Al6Ge4O15 (space group R3) by DFT-r2SCAN -> shear modulus μ 82 GPa, E 209 GPa
Li<sub>2</sub>Zr<sub>5</sub>N<sub>7</sub> (space group C2/m) by DFT-r2SCAN -> shear modulus μ 134 GPa, E 328 GPa
La<sub>3</sub>Ti<sub>2</sub>Ge<sub>4</sub>N<sub>11</sub> (space group P4bm) by Meep, on r²SCAN with the gap of HSE06 -> zone efficiency of a planar lens at 532 nm 58 %
GeBO<sub>3</sub> (space group R-3) by DFT-HSE06 -> ε(0) 64.1
OF (space group C2) by r²SCAN+rVV10 -> shear modulus μ 4 GPa, E 10 GPa
Ta<sub>3</sub>W<sub>2</sub>B<sub>12</sub> (space group P6/mmm) by DFT-r2SCAN (remark: with spin-orbit coupling) -> energy relative to competing phases 52 meV atom⁻¹
Ta7W2ReSb2 (space group P-4m2) by r²SCAN+rVV10 -> B<sub>0</sub> 231 GPa
LiBa<sub>2</sub>GaP<sub>2</sub>S (space group I-4m2) by DFT-r2SCAN -> average volume per atom 23.3 Å3/atom
Cs<sub>2</sub>TlAs<sub>7</sub> (101) surface (space group P2<sub>1</sub>2<sub>1</sub>2<sub>1</sub>) by r²SCAN+rVV10 -> surface energy per unit area 0.26 J/m2
Lu<sub>3</sub>BiMo<sub>2</sub>O<sub>12</sub> (100) surface (space group P-1) by r²SCAN+U -> surface energy per unit area 0.80 J/m2
Ca2Pd2Sn (space group C2/c) by DFT-r2SCAN -> hyperbolic window width ΔE 0.00 eV, chroma 7, color coordinate L* 80, colour coordinate a* 0.00, b* (yellowness/blueness) 7, lowest plasma energy ħω_p over all polarisations 2.68 eV
Cu<sub>3</sub>Sn<sub>2</sub>Sb (21-30) surface (space group P6<sub>3</sub>/mmc) by r²SCAN+rVV10 -> surface energy per unit area 0.95 J/m2
NaInSb<sub>3</sub>As (space group Pnma), temperature: 600, bands: hse06, carriers: electrons, doping: 19 by strained cells' stresses (r²SCAN) -> input longitudinal modulus for the AMSET calculation 44 GPa
Zr<sub>3</sub>Zn (space group P4/mmm), spin-orbit: if heavy by isotropic Eliashberg theory in r²SCAN -> T<sub>c</sub> (iso. Eliashberg, r2SCAN, incl. any SOC correction) 4.2 K
YPd (space group Cmcm) by r²SCAN, from the Fermi surface -> mean plasma frequency 4.76 eV
Fe7Sn (space group Im-3m) by DFT-r2SCAN -> shear modulus μ 68 GPa, E 178 GPa